First-principles data

LDA run on Ru₂IrSi₃ (#123) finished: average DOS within approximately ±0.4 eV of the Fermi level = 0.540 states/eV per atom
rev-vdW-DF2 run on NbPt₆Sn (#123) finished: average DOS within approximately ±0.4 eV of the Fermi level = 0.629 states/eV per atom